{"formula": "ordered Cd₀.₇₅Mg₀.₂₅Se₀.₆₂₅Te₀.₃₇₅", "sg": "P3m1, No. 156", "xc": "PET-OMAD-S (machine-learned potential)", "B0 [GPa]": 44}
{"formula": "BiScMg₂O₆", "sg": "R3, No. 146", "xc": "PBEsol", "B0 [GPa]": 147}
{"formula": "Al₃Ru₄Nb", "sg": "P4/mmm, No. 123", "xc": "PBEsol", "B0 [GPa]": 234}
{"formula": "PtCr₇", "sg": "I4/mmm, No. 139", "xc": "MACE-MPA-0 (machine-learned potential)", "B0 [GPa]": 178}
{"formula": "Tl₂PbSe₂O₈", "sg": "R-3m, No. 166", "xc": "SevenNet-0 (machine-learned potential)", "B0 [GPa]": 11}
{"formula": "HfSrTeO₆", "sg": "P312, No. 149", "xc": "r2SCAN", "B0 [GPa]": 99}
{"formula": "BaGeF", "sg": "R-3m, No. 166", "xc": "PET-MAD-S 1.6 (machine-learned potential)", "B0 [GPa]": 52}
{"formula": "SnCo₂Pt₅", "sg": "I4/mmm, No. 139", "xc": "PBEsol", "B0 [GPa]": 235}